Computed values

At the r²SCAN level, Al₂Ge in Imma shows a ΔHf of 0.1 eV per atom.
At the r²SCAN+rVV10 level, LaCu3Sb2 in P-3m1 shows a ρ of 7.93 g/cm^3, an energy relative to the most stable decomposition products of 123 meV atom⁻¹, a cohesive energy Ec of 4.14 eV per atom and a density of states at the Fermi level of 0.09 per eV per atom.
At the r²SCAN level, As₂C₂Ca in Pmmm shows a net magnetic moment μ of 0.0 Bohr magnetons per atom.
According to HSE, Cs₃Ge₄Li in Pnma has a calculated bandgap of 1.6 eV.
According to r²SCAN, B₂Be₂MnZr in P-3m1 has a ρ of 5.23 g/cm^3, an energy relative to the most stable decomposition products of 217 meV atom⁻¹, a cohesive energy Ec of 5.25 eV per atom and a density of states at the Fermi level of 0.36 per eV per atom.
At the r²SCAN level, K4FeTe3 in P1 (remark: the magnetic order is undecided) shows a net magnetic moment μ of 0.1 Bohr magnetons per atom.
According to r²SCAN+rVV10, AsLi₅O in Pnma has a ρ of 2.46 g/cm^3, an energy relative to the most stable decomposition products of 30 meV atom⁻¹ and a cohesive energy Ec of 3.30 eV per atom.
At the r²SCAN level, the (010) surface plane of AlCo₅Si₂ in Immm shows a work function φ of 4.8 eV.
At the r²SCAN level, AlBCuN₄P in I-4 shows a calculated bandgap of 2.6 eV.
At the r²SCAN level, the (10-10) surface plane of CCl₂Rh₂ in P-3m1 (remark: perhaps lowered by a distortion) shows a surface energy of 0.3 J m-2.
According to r²SCAN+rVV10, B₅₄Ca₇F₈Li₈Rb₂ in P4mm has a net magnetic moment μ of 0.0 Bohr magnetons per atom.
At the vdW-DF-cx level, As₂O₉Pd₂Rb₄ in P4₂/m shows a net magnetic moment μ of 0.0 Bohr magnetons per atom.